DFT results

PBE+D3(BJ) run on rock-salt LiCl [Fm-3m], (110) surface, 3.6 Å film finished: electron affinity χ = 1.80 eV
LDA run on HfSe4Sn [No. 10], 2D slab, 3 layers thick finished: work function = 6.06 eV
HSE06@PBE run on C2K2Pt(11-20) surface [No. 164], 10.4 Å thick film finished: computed E_gap = 1.45 eV
WC run on Be3CdS2Te2 [No. 160], neutral V(Te) defect (site 2 of 2), 32-atom supercell, elemental reference states (remark: doubtful: it includes the strain energy of another functional's geometry) finished: E_form = 4.74 eV